DFT results

Compound, Symmetry, System, Method, Remark, Result
HMnOF, "Cmc2_1, No. 36", -, PBEsol+DMFT, -, largest long-lived d-shell local moment in the paramagnetic state 4.889 μB; largest instantaneous d-shell moment m_inst 4.900 μB
CaSrNI, "P-3m1, No. 164", "P3m1 ordered phase, 50% dissimilar pairs", r²SCAN, -, atomic volume 25 Å³/atom
ScCoTiSi2, C2/m, -, PET-OMat-S (machine-learned potential), -, atomic volume 15 Å³/atom
Pt12CoNi2, I4/m, -, r²SCAN, -, DOS near EF (about ±0.4 eV) 1.094 states/eV per atom; DOS spin polarization near EF -28.74 %; maximum spin magnetic moment on a single atom 2.226 μB
Ga3NBi2, "P4/mmm, No. 123", -, HSE06, without LO-TO splitting, top zone-centre optical mode 255 cm^-1
GaAu2, "P6_3/mmc, No. 194", -, SevenNet-l3i5 (machine-learned potential), doubtful: it relaxed to a cell whose proportions differ from the given one's by over 8%, enthalpy of formation -0.1 eV atom⁻¹
Cu11Al, "C2/m, No. 12", -, PBEsol, without LO-TO splitting, top zone-centre optical mode 309 cm^-1
NbAg3S2Se2, "Cmm2, No. 35", -, r²SCAN, -, hole effective mass (harmonic mean over directions) 0.709 m_e; shear modulus (VRH average) 11.11 GPa; isotropic Young's modulus in the Voigt–Reuss–Hill (VRH) scheme 28.81 GPa; ν_VRH 0.297; longitudinal wave speed cL in a polycrystal 2.879 km s⁻¹